First-principles data

Within HSE06, Ba4Zn2As2BiSb in Pm is found to have a mean Sb–neighbor distance (2 nearest neighbors) of 2.740 Å and a mean Bi–neighbor distance (2 nearest neighbors) of 2.783 Å.
B4AlSb2PAs2 in Imm2 was studied in r2SCAN, where its mean Sb–neighbor distance (2 nearest neighbors) equals 2.258 Å.
Pd4Fr8Sb3As in Imm2 was studied in r2SCAN, where its mean Sb–neighbor distance (2 nearest neighbors) equals 2.579 Å.
Within HSE06, ZnMgSr4Sb3As in Cm is found to have a mean Sb–neighbor distance (2 nearest neighbors) of 2.878 Å and a mean As–neighbor distance (2 nearest neighbors) of 2.681 Å.